Simulation summary

At the r2SCAN level, an O atom (bonded to 1 In, 1 Ga and 1 Zn; to 1 In, 1 Ga and 2 Zn without the defect; 3.09 Å from the defect) at an O vacancy (charge +2; the missing O was bonded to 2 In, 1 Ga and 1 Zn; nearest metals Ga at 2.2 Å, In at 2.3 Å, In at 2.6 Å, Zn at 3.7 Å and Zn at 3.7 Å) in InGaZnO4 in a low-density amorphous state at 5.53 g/cm³ (remark: not checked against measurements; a learned potential made the glass; includes a lasting rearrangement of the glass; without the cell's charged background, about 0.2 eV higher per unit of positive charge; with the core hole its sign may differ) shows an initial-state O 1s core-level shift (CLS) from the mean O binding energy in the defect-free film of -0.58 eV and an initial-state oxygen 1s core-electron binding energy minus that of the same atom without the defect of -0.78 eV.